Computed values

Calculations on SrGaGeH (P3m1) with r²SCAN yield a theoretical band-gap energy of 0.86 eV.
Calculations on BeZnSeTe (P3m1) with MACE-MPA-0 (machine-learned potential) yield an atomic volume of 23.3 A^3/atom.